Simulation summary

| crystal | symmetry | system | theory | remark | result |
|---|---|---|---|---|---|
| PdGe | F$\bar{4}$3m | - | AM05 | doubtful: it includes the strain energy of another functional's geometry | E$_{f}$ 0.06 eV per atom |
| Sr$_{2}$Pd$_{4}$As$_{3}$Sb | P$\bar{4}$m2 | - | GGA-PBEsol | - | density of states N(E) averaged over approximately E$_{F}$ ± 0.2 eV 0.512 states/eV per atom |
| ScAl2Ga2N5 | I-4m2 | +1% biaxial strain in the (001) plane, other dimensions held | HSE06 | - | average nearest-neighbour interatomic distance 1.950 Å; shortest Sc nearest-neighbour distance 2.080 Å; longest Sc–neighbour distance in the first coordination sphere 2.080 Å |
| BaSrZrTiO$_{6}$ | F$\bar{4}$3m | +3% [001] uniaxial strain | GLLB-SC | - | average electron effective mass 0.83 mₑ |
| Hf$_{2}$Co$_{3}$Ge | P6$_{3}$/mmc | - | WC | - | calculated energy band gap 0.00 eV |
| Nb$_{5}$Ni$_{2}$ | I4/mmm | P = 8 GPa | GGA-PBEsol | - | density of states N(E) averaged over approximately E$_{F}$ ± 0.2 eV 0.976 states/eV per atom |
| PtPd3Ge4 | Pm | - | PET-MAD-S 1.6 (machine-learned potential) | - | bulk modulus B$_{0}$ 123 GPa |
| Ba$_{3}$Ag$_{3}$Cd$_{2}$InGe$_{6}$ | F222 | sheared by +1.12% between the [010] and [100] axes | r²SCAN | - | average nearest-neighbour interatomic distance 2.825 Å; shortest In nearest-neighbour distance 2.780 Å; longest In–neighbour distance in the first coordination sphere 2.797 Å |